First-principles data

LDA run on wurtzite AlN with Zn on 12.5% of the cation sites and Zr on 12.5% of the cation sites, stress-free, one quasi-random Al36Zn6Zr6N48 cell, single domain (remark: not checked against measurements) finished: stress-form piezoelectric constant (e33) = 2.41 C/m2, stress-form piezoelectric constant (e31) = -0.83 C/m2, stress-form piezoelectric constant (e15) = -0.34 C/m2, effective thin-film piezoelectric coefficient e31,f = -1.99 C/m2
r2SCAN+rVV10 run on wurtzite Al0.67Sc0.33N with In on 12.5% of the cation sites, stress-free, one quasi-random Al26Sc16In6N48 cell, single domain (remark: not checked against measurements) finished: stress-form piezoelectric constant (e33) = 2.35 C/m2, stress-form piezoelectric constant (e31) = -0.71 C/m2, stress-form piezoelectric constant (e15) = -0.27 C/m2, effective thin-film piezoelectric coefficient e31,f = -2.16 C/m2
LDA run on charge-compensated Nb-doped polar orthorhombic ZrO2 (Pca2_1) with Nb on 12.5% and vacancies on 3.12% of the cation sites, mechanically free, single Zr27Nb4O64 SQS, monodomain, long axis as 1, polarization as 3, sign of P taken from the fluorite reference (remark: not checked against measurements) finished: stress-form piezoelectric constant (e33) = -1.67 C/m2, stress-form piezoelectric constant (e31) = -1.50 C/m2, stress-form piezoelectric constant (e32) = -1.69 C/m2, stress-form piezoelectric constant (e15) = -0.22 C/m2, stress-form piezoelectric constant (e24) = 0.65 C/m2
r²SCAN run on Ca-doped wurtzite AlN with 18.8% cation substitution and compensating N vacancies on 6.25% of N sites, 0 GPa, Al39Ca9N45 quasirandom supercell, single configuration, one polar domain (remark: not checked against measurements) finished: stress-form piezoelectric constant (e33) = 1.21 C/m2, stress-form piezoelectric constant (e31) = -0.54 C/m2, stress-form piezoelectric constant (e15) = -0.30 C/m2, effective thin-film piezoelectric coefficient e31,f = -1.04 C/m2
LDA run on vacancy-compensated Ga-doped Pca2₁ Hf0.5Zr0.5O2, Ga on 12.5% of cation sites and vacancies on 3.12% of O sites, (111) thin film under +2% epitaxial strain, equal biaxial, one Hf14Zr14Ga4O62 SQS supercell, single-domain, Cartesian 1 along the longest lattice vector of the polar cell, 3 along +P with fluorite as the zero of polarization (remark: not checked against measurements; the polar phase is strongly distorted) finished: stress-form piezoelectric constant (e33) = -1.56 C/m2, stress-form piezoelectric constant (e31) = -0.85 C/m2, stress-form piezoelectric constant (e32) = -1.65 C/m2, stress-form piezoelectric constant (e15) = -0.10 C/m2, stress-form piezoelectric constant (e24) = 1.00 C/m2
LDA run on polar orthorhombic (Pca21) HfO2, (001) film at +3% biaxial strain, single domain, axis 1 the long one and 3 along the polarization as counted from fluorite (remark: not checked against measurements) finished: stress-form piezoelectric constant (e33) = -2.35 C/m2, stress-form piezoelectric constant (e31) = -3.04 C/m2, stress-form piezoelectric constant (e32) = -1.87 C/m2, stress-form piezoelectric constant (e15) = -0.63 C/m2, stress-form piezoelectric constant (e24) = 0.44 C/m2
r2SCAN+rVV10 run on wurtzite GaN with 16.7% Lu on the cation sublattice, (0001) growth plane, -1% biaxial strain, one quasi-random Ga40Lu8N48 simulation cell, free of domain walls (remark: not checked against measurements) finished: stress-form piezoelectric constant (e33) = 1.03 C/m2, stress-form piezoelectric constant (e31) = -0.57 C/m2, stress-form piezoelectric constant (e15) = -0.36 C/m2, effective thin-film piezoelectric coefficient e31,f = -0.96 C/m2
r2SCAN+rVV10 run on vacancy-compensated Sc-doped Pca2₁ HfO2, Sc on 12.5% of cation sites and vacancies on 3.12% of O sites, (001) thin film under -2% epitaxial strain, equal biaxial, one Hf28Sc4O62 SQS supercell, single-domain, Cartesian 1 along the longest lattice vector of the polar cell, 3 along +P with fluorite as the zero of polarization (remark: not checked against measurements) finished: stress-form piezoelectric constant (e33) = -0.57 C/m2, stress-form piezoelectric constant (e31) = -0.27 C/m2, stress-form piezoelectric constant (e32) = -1.14 C/m2, stress-form piezoelectric constant (e15) = 0.14 C/m2, stress-form piezoelectric constant (e24) = 0.65 C/m2